Computed values

A surface In atom (bonded to 3 P, and to O of the adsorbate; 0.5 Å below the adsorbate-free surface's top heavy atom) beside intact adsorbed EtOH on clean InP(110) surface (coverage 0.68 per nm²) was studied in r2SCAN+rVV10, where its smallest bonded In–P distance equals 2.53 Å, its max. In-P bond distance equals 2.54 Å and its surface–adsorbate In–O bond length equals 2.31 Å.